First-principles data

Compound	System	Method	Remark	A_iso(¹¹⁵In) [MHz]	Anisotropic ¹¹⁵In hyperfine interaction constant b (A∥ = a + 2b) [MHz]
c-indium oxide	substitutional Cr impurity at the In site (Cr_{In}), charge 0, spin 3/2, on the In site with 6 O at a mean 2.18 Å, about S6 symmetry, nucleus: In with 6 O at 2.13 to 2.24 Å, 3.81 Å from the atom with the most spin, mean of 6 alike	HSE06	the isotropic part lacks core polarization	10.5	0.48